Calculated properties

formula  case  functional  remark  result
amorphous InGaZnO4 of low density (5.24 g/cm³)  O atom (bonded to 1 In, 1 Ga and 1 Zn; 3.94 Å from the defect) at interstitial H (charge -1; as H on metal; nearest metals Ga at 1.6 Å, Zn at 1.7 Å, In at 3.3 Å, Ga at 3.4 Å and In at 3.4 Å)  r2SCAN  such values missed their lab check; a learned potential made the glass; usually not the lowest form at this charge  ¹⁷O NMR quadrupolar coupling parameter C_Q 4.80 MHz; EFG tensor asymmetry 0.73
non-crystalline In–Ga–Zn oxide with [In]:[Ga]:[Zn] = 3:1:2  O atom (bonded to 2 In and 2 Zn; 3.28 Å from the defect) at an O vacancy (charge +2; the missing O was bonded to 1 In, 1 Ga and 2 Zn; nearest metals Zn at 2.3 Å, In at 2.7 Å, Zn at 2.7 Å, Ga at 2.9 Å and Ga at 3.3 Å)  LAK on r2SCAN geometries  such values missed their lab check; a learned potential made the glass  ¹⁷O NMR quadrupolar coupling parameter C_Q -2.13 MHz